Task: estimate the r²SCAN shifted to the HSE06 gap with spin–orbit coupling result for BaYb(CN2)Cl2 (Cm).
Answer: static refractive index n(0) 1.90, ε_inf 3.60, refractive index n (λ = 589 nm) 2.04, Δn (long-wavelength limit) 0.201, double refraction for 589 nm light 0.204 and direct absorption onset at α = 1 μm⁻¹ 2.44 eV

Q: What does r²SCAN+rVV10 shifted to the HSE06 gap give for C6H19N4O7P (P21)?
A: The static refractive index n(0) is 1.58, the ε_inf is 2.51, the refractive index n (λ = 589 nm) is 1.60, the Δn (long-wavelength limit) is 0.099, the double refraction for 589 nm light is 0.105 and the ν_d is 65.

Task: estimate the r²SCAN+U shifted to the HSE06 gap result for BaCo2Si2O7 (C2/c).
Answer: static refractive index n(0) 1.72, ε_inf 2.97, refractive index n (λ = 589 nm) 1.74, Δn (long-wavelength limit) 0.022, double refraction for 589 nm light 0.023 and ν_d 51

Q: What does r²SCAN shifted to the HSE06 gap give for Cs2K3PuO6 (C2/m)?
A: The static refractive index n(0) is 1.86, the ε_inf is 3.47, the refractive index n (λ = 589 nm) is 1.93, the Δn (long-wavelength limit) is 0.013, the double refraction for 589 nm light is 0.020 and the ν_d is 15.

Task: estimate the r²SCAN+rVV10 shifted to the HSE06 gap result for Ba3LaInSe6 (R-3c).
Answer: static refractive index n(0) 2.50, ε_inf 6.23, refractive index n (λ = 589 nm) 2.70, Δn (long-wavelength limit) 0.074, double refraction for 589 nm light 0.098 and direct absorption onset at α = 1 μm⁻¹ 2.65 eV

Q: What does r²SCAN shifted to the HSE06 gap give for Gd2Zn2SbAsO2 (P4mm)?
A: The static refractive index n(0) is 3.17, the ε_inf is 10.0, the refractive index n (λ = 589 nm) is 3.80, the Δn (long-wavelength limit) is 0.135, the double refraction for 589 nm light is 0.310 and the direct absorption onset at α = 1 μm⁻¹ is 1.90 eV.

Task: estimate the r²SCAN+U shifted to the HSE06 gap result for AgCr2O6 (P-1).
Answer: static refractive index n(0) 2.40, ε_inf 5.76, refractive index n (λ = 589 nm) 2.80, Δn (long-wavelength limit) 0.380, double refraction for 589 nm light 0.679 and direct absorption onset at α = 1 μm⁻¹ 1.93 eV

Task: estimate the r²SCAN shifted to the HSE06 gap result for Na3Li3ZnF8 (R-3m).
Answer: static refractive index n(0) 1.37, ε_inf 1.88, refractive index n (λ = 589 nm) 1.38, Δn (long-wavelength limit) 0.002, double refraction for 589 nm light 0.002 and ν_d 110

Task: estimate the r²SCAN+rVV10 shifted to the HSE06 gap result for Na3CeY3Se8 (R-3m).
Answer: static refractive index n(0) 2.38, ε_inf 5.66, refractive index n (λ = 589 nm) 2.62, Δn (long-wavelength limit) 0.196, double refraction for 589 nm light 0.317 and direct absorption onset at α = 1 μm⁻¹ 2.36 eV

Task: estimate the r²SCAN+rVV10 shifted to the HSE06 gap result for Ba2BiPaS6 (C2/m).
Answer: static refractive index n(0) 2.64, ε_inf 6.96, refractive index n (λ = 589 nm) 2.91, Δn (long-wavelength limit) 0.044, double refraction for 589 nm light 0.036 and direct absorption onset at α = 1 μm⁻¹ 2.76 eV

Task: estimate the r²SCAN+U+rVV10 shifted to the HSE06 gap result for Cs2MnPdBr6 (Fm-3m).
Answer: static refractive index n(0) 2.30, ε_inf 5.30, refractive index n (λ = 589 nm) 3.76, direct absorption onset at α = 1 μm⁻¹ 1.86 eV, calculated onset energy in excess of the band gap E_g 0.83 eV and direct absorption onset at α = 10 μm⁻¹ 2.04 eV

Task: estimate the r²SCAN+rVV10 shifted to the HSE06 gap result for CsCaGaS3 (Cmcm).
Answer: static refractive index n(0) 2.05, ε_inf 4.21, refractive index n (λ = 589 nm) 2.13, Δn (long-wavelength limit) 0.053, double refraction for 589 nm light 0.058 and ν_d 19